Simulation summary

Q: What does SevenNet-l3i5 (machine-learned potential) give for hexagonal close-packed Lu (-1.5% uniaxial strain along [11-20]) (remark: without LO-TO splitting)?
A: The highest Γ-point phonon frequency is 93 cm^-1.

Task: estimate the DFT (r2SCAN) result for Lu6In2O [Fm-3m] (-1% biaxial strain in the (001) plane).
Answer: density 10.44 g/cm3, avg. NN distance rNN 2.552 Å, shortest In–X distance (X in the first shell) 3.294 Å, longest center-to-vertex distance in the In coordination polyhedron 3.326 Å and out-of-plane strain normal to (001) 0.908 %

Task: estimate the DFT-PBEsol result for MnRh2Ga [Fm-3m].
Answer: θD from the mean sound velocity 434.9 K

Task: estimate the MS-B86bl result for Cr3Fe3Ge2 [R32] (on the lattice of Cr3Mo3Ge2).
Answer: net magnetic moment μ 0.78 μ_B/atom